First-principles data

With TPSS, we obtain for Bi7SbS12 (space group Pm, No. 6) (remark: doubtful: it includes the strain energy of another functional's geometry) a mixing enthalpy with respect to Pnma Sb2S3 and Pnma Bi2S3 of 1.634 meV per atom.